First-principles data

r²SCAN on HSE06 geometries run on sapphire (aluminium oxide), Mg_Al–Zn_Al pair, charge 0, spin 1, about C1 symmetry, nucleus: Al with 6 O at 1.83 to 2.01 Å, 1.84 Å from the atom with the most spin finished: quadrupole coupling eQVzz/h of ²⁷Al = 3.00 MHz, net spin on the atom (in its Voronoi cell) = -0.006 electrons
r²SCAN on HSE06 geometries run on 2H-aluminium nitride, Si_Al–Y_Al pair, charge 0, spin 1/2, about C1 symmetry, nucleus: Al with 4 N at 1.86 to 1.96 Å, 2.97 Å from the atom with the most spin finished: quadrupole coupling eQVzz/h of ²⁷Al = 3.83 MHz, net spin on the atom (in its Voronoi cell) = 0.107 electrons